Calculated properties

- PuGe$_3$ in Pm$\bar{3}$m: PBEsol+SOC (remark: not the ground state) density of electronic states g(E) within roughly 0.4 eV on either side of the Fermi level 1.240 states/eV per atom, maximum atom-resolved spin moment 4.064 μB, largest orbital moment magnitude on any atom 1.953 μB
- SrCuZn$_2$Ga in Imm2, (100)-oriented surface, 8.5 Å film: HSE06 hybrid DFT vacuum work function 3.37 eV
- Hf2AsP in R-3m, W substituting for Hf, 1 in 32: MACE-MPA-0 (machine-learned potential) energy of substitution 2.75 eV
- LaIrRhAs$_2$ in Cmme, P$_{\mathrm{As}}$ (4-fold site), 1 in 12: DFT (PBEsol) density of electronic states g(E) within roughly 0.4 eV on either side of the Fermi level 0.580 states/eV per atom